Computed values

At the r2SCAN meta-GGA level, a (11-20) slab of NTaW (P3m1, trigonal) (thickness t = 7.6 Å) shows an avg. NN distance rNN of 2.076 Å, a film thickness measured between the outermost atomic centers of 6.131 Å and a minimum nearest-neighbour distance of 2.028 Å.